Calculated properties

compound & space group & case & method & result \\
\hline
half-Heusler TiIrSb & - & - & DFT (r2SCAN) & ρ 10.40 g cm⁻³; decomposition energy ΔE$_{d}$ (compound minus competing phases) -230 meV per atom; cohesive energy 5.72 eV/atom \\
CsSc$_{4}$As$_{2}$Te$_{3}$ & P$\bar{6}$m2, #187 & - & DFT (r2SCAN) & ρ 5.22 g cm⁻³; decomposition energy ΔE$_{d}$ (compound minus competing phases) 49 meV per atom; cohesive energy 4.42 eV/atom; density of states at the Fermi level 0.34 per eV per atom \\
Fr$_{5}$SbTe$_{4}$ & P1, #1 & - & r²SCAN+D4 & ρ 4.79 g cm⁻³; decomposition energy ΔE$_{d}$ (compound minus competing phases) 77 meV per atom \\
Ti$_{2}$W$_{7}$N$_{10}$ & P4/mbm, #127 & treated as non-magnetic & DFT (r2SCAN) & ρ 12.09 g cm⁻³; cohesive energy 6.70 eV/atom; density of states at the Fermi level 0.203 per eV per atom \\
LiCrF$_{6}$ & Pna2$_{1}$, #33 & - & r²SCAN+U+rVV10 & ρ 3.07 g cm⁻³; decomposition energy ΔE$_{d}$ (compound minus competing phases) 34 meV per atom \\
ZnMoS$_{4}$ & I$\bar{4}$, #82 & - & vdW-DF3-opt2 & ρ 3.45 g cm⁻³; decomposition energy ΔE$_{d}$ (compound minus competing phases) 331 meV per atom \\
PrRuSi & P4/nmm, #129 & - & DFT (r2SCAN) & ρ 7.11 g cm⁻³; decomposition energy ΔE$_{d}$ (compound minus competing phases) -35 meV per atom; density of states at the Fermi level 0.65 per eV per atom \\
AgNiF3 & Pnma & - & DFT (r2SCAN) & ρ 6.17 g cm⁻³; decomposition energy ΔE$_{d}$ (compound minus competing phases) -9 meV per atom; cohesive energy 3.87 eV/atom \\